compound; functional; result
ZnO (101̄0) [P6₃mc] with a LaCu₂ (101̄1) [P6/mmm] overlayer; r²SCAN+rVV10; "shortest nearest-neighbour distance across the interface 2.26 Å; interface dipole barrier -1.57 eV"
P4132 Ta3Al2C(100) on P63mc CdS(11-20); r²SCAN+rVV10; "shortest nearest-neighbour distance across the interface 2.39 Å; interface dipole barrier -0.563 eV"
BAs (111)B [F4̄3m] with a NdMg₂ (111) [Fd3̄m] overlayer, coincidence cell 2; r²SCAN+rVV10; "shortest nearest-neighbour distance across the interface 2.14 Å; interface dipole barrier -1.46 eV"
SiO₂ (101̄0) [P3₂21] with a ZnO (101̄0) [P6₃mc] overlayer; r²SCAN+rVV10; shortest nearest-neighbour distance across the interface 1.67 Å
SiC (111)B [F4̄3m] with a V₂O₅ (001) [P2₁/m] overlayer; r²SCAN+rVV10; shortest nearest-neighbour distance across the interface 1.39 Å
Al₂O₃ (011̄2) [R3̄c] with an Al (111) [Fm3̄m] overlayer, coincidence cell 4; r²SCAN+rVV10; "shortest nearest-neighbour distance across the interface 1.90 Å; interface dipole barrier 1.14 eV"
Cmcm NiB(010) on P42/mnm ZnSb2O6(100); r²SCAN+rVV10; "shortest nearest-neighbour distance across the interface 1.37 Å; interface dipole barrier -1.26 eV"
LaAlO₃ (101̄1) [R3̄c] with an IrO₂ (101) [P4₂/mnm] overlayer, coincidence cell 3; r²SCAN+rVV10; "shortest nearest-neighbour distance across the interface 2.02 Å; interface dipole barrier 2.15 eV"
P63/mmc Ti2AlN(0001) on R-3m Ba2NF(0001); r²SCAN+rVV10; "shortest nearest-neighbour distance across the interface 2.16 Å; interface dipole barrier 2.83 eV"
CdF₂ (111) [Fm3̄m] with a ZrH₂ (101) [I4/mmm] overlayer; r²SCAN+rVV10; "shortest nearest-neighbour distance across the interface 2.11 Å; interface dipole barrier -0.524 eV"
TaON (100) [P2₁/c] with a LiZn (111) [Fd3̄m] overlayer; r²SCAN+rVV10; "shortest nearest-neighbour distance across the interface 1.83 Å; interface dipole barrier -2.25 eV"
Mg₃Sb₂ (101̄1) [P3̄m1] with a C (0001) [P6₃/mmc] overlayer; r²SCAN+rVV10; "shortest nearest-neighbour distance across the interface 2.92 Å; interface dipole barrier 0.443 eV"
Ga₂O₃ (011̄2) [R3̄c] with a Nb₃Te (110) [Pm3̄n] overlayer; r²SCAN+rVV10; "shortest nearest-neighbour distance across the interface 1.91 Å; interface dipole barrier -1.07 eV"
P4/mmm TiAlN2(001) [rock salt (100)] on Pm-3m KMgF3(100), fit 2; r²SCAN+rVV10; "shortest nearest-neighbour distance across the interface 2.12 Å; interface dipole barrier 1.43 eV"
LaAlO₃ (011̄2) [R3̄c] with a MoO₃ (100) [Pnma] overlayer; r²SCAN+rVV10; shortest nearest-neighbour distance across the interface 2.64 Å
SrS (100) [Fm3̄m] with an ErSb (100) [Fm3̄m] overlayer, coincidence cell 2; r²SCAN+rVV10; "shortest nearest-neighbour distance across the interface 2.78 Å; interface dipole barrier 0.731 eV"
Pbcn Mo2C(101) on F-43m AlSb(110); r²SCAN+rVV10; "shortest nearest-neighbour distance across the interface 1.98 Å; interface dipole barrier -0.494 eV"
Si₃N₄ (101̄0) [P6₃/m] with a Cr (100) [Im3̄m] overlayer; r²SCAN+rVV10; "shortest nearest-neighbour distance across the interface 2.03 Å; interface dipole barrier -1.95 eV"
Pm-3m FeCo(110) on Fm-3m KH(110); r²SCAN+rVV10; "shortest nearest-neighbour distance across the interface 1.71 Å; interface dipole barrier 4.66 eV"
LiCl (100) [Fm3̄m] with a Ho (101̄0) [P6₃/mmc] overlayer; r²SCAN+rVV10; "shortest nearest-neighbour distance across the interface 2.76 Å; interface dipole barrier 1.10 eV"
Fm-3m TiN(100) on P4/nmm PrOBr(001); r²SCAN+rVV10; "shortest nearest-neighbour distance across the interface 2.92 Å; interface dipole barrier -0.215 eV"
ScAl₃N₄ (010) [Cm] [wurtzite (11-20)] with an Au (111) [Fm3̄m] overlayer; r²SCAN+rVV10; "shortest nearest-neighbour distance across the interface 2.18 Å; interface dipole barrier 1.47 eV"
Pca21 HfO2(210) on P3121 GeO2(10-10); r²SCAN+rVV10; "shortest nearest-neighbour distance across the interface 1.76 Å; interface dipole barrier -2.77 eV"
SrS (100) [Fm3̄m] with a PtAl (100) [P2₁3] overlayer; r²SCAN+rVV10; "shortest nearest-neighbour distance across the interface 2.49 Å; interface dipole barrier 1.70 eV"
WSe₂ (0001) [P6₃/mmc] with a PtCoO₂ (112̄0) [R3̄m] overlayer, coincidence cell 2; r²SCAN+rVV10; "shortest nearest-neighbour distance across the interface 2.61 Å; interface dipole barrier 0.410 eV"
Fm-3m TiN(100) on F-43m BP(100); r²SCAN+rVV10; shortest nearest-neighbour distance across the interface 1.46 Å
Al₂O₃ (0001) [R3̄c] with a Hf (0001) [P6₃/mmc] overlayer; r²SCAN+rVV10; "shortest nearest-neighbour distance across the interface 2.23 Å; interface dipole barrier 1.46 eV"
AlN (101̄0) [P6₃mc] with a Nb₂Se (100) [C2/m] overlayer; r²SCAN+rVV10; "shortest nearest-neighbour distance across the interface 2.19 Å; interface dipole barrier -0.123 eV"
GeO₂ (101̄0) [P3₁21] with a SrCl₂ (111) [Fm3̄m] overlayer; r²SCAN+rVV10; "shortest nearest-neighbour distance across the interface 2.17 Å; interface dipole barrier -0.413 eV"
C (100) [Fd3̄m] with a Ba₂Nb₅O₉ (001) [P4/mmm] overlayer; r²SCAN+rVV10; shortest nearest-neighbour distance across the interface 2.07 Å
Fm-3m TiN(100) on Fm-3m CsF(100), fit 2; r²SCAN+rVV10; "shortest nearest-neighbour distance across the interface 2.13 Å; interface dipole barrier 2.74 eV"
MgSb₂O₆ (101) [P4₂/mnm] with an Ir (111) [Fm3̄m] overlayer; r²SCAN+rVV10; "shortest nearest-neighbour distance across the interface 2.00 Å; interface dipole barrier -0.479 eV"